Simulation summary

At the DFT (PBEsol) level, ZnCdAc₄O₈ in Cmmm (remark: doubtful: it relaxed to a cell whose proportions differ from the given one's by over 8%) shows an electron effective mass of 0.51 electron masses.

At the HSE06 hybrid DFT level, a slab cut parallel to the (101) plane of Lu₂BiO₂ (about 7 Å thick (on the ordered crystal's own axes)) (remark: doubtful) shows a work function of 2.80 eV.

At the HSE06 hybrid DFT level, TiZn₆ in R3̄m (remark: doubtful: it includes the strain energy of another functional's geometry) shows a formation energy of -0.06 eV per atom.

At the MS-PBEl level, ZrW₂Cr₃N₆ in P312 (remark: doubtful) shows a formation energy of -0.37 eV per atom.

At the r2SCAN meta-GGA level, ordered Hf₀.₇₅Zr₀.₂₅O₂ in Pm shows a mean distance from Hf to its 9 nearest neighbours of 2.257 Å and a mean distance from Zr to its 9 nearest neighbours of 2.268 Å.

According to PET-OMat-S (machine-learned potential), substitutional Sc on the Hf site (8-fold site) in Hf₅Ge₃ in P6₃/mcm (1 in 20) has a substitution energy of -0.09 eV.

According to MACE-MPA-0 (machine-learned potential), substitutional H on the O site (site 3 of 3) in thortveitite-type Sc₂Si₂O₇ (1 in 21) has a substitution energy of 4.71 eV.

According to r2SCAN meta-GGA, a neutral Cd self-interstitial in MgCdZn₄O₆ in P3 (36-atom cell) has a largest shift of a host atom of 2.061 Å.

At the r2SCAN-L level, an ultrathin sheet of Hf₂TaS₃Se₃ in R3 (1 layer) (remark: doubtful) shows a work function of 4.89 eV.

At the optB88-vdW level, TiMoAl4 in I-4m2 shows a density of states within about 0.4 eV of the Fermi level of 0.646 states/eV per atom.

According to r2SCAN meta-GGA, substitutional C on the N site (site 2 of 3) in Mg₃CrN₄ in Pmn2₁ (1 in 16) has a net spin moment of the cell of 1 μB and a largest spin moment on one atom of 0.376 μB.

At the DFT (PBEsol) level, a neutral vacant Ni site (13-fold site) in Ni₅Si₂ in Cccm (28-atom cell) (remark: doubtful: it relaxed to a cell whose proportions differ from the given one's by over 8%) shows a density of states within about 0.4 eV of the Fermi level of 0.593 states/eV per atom.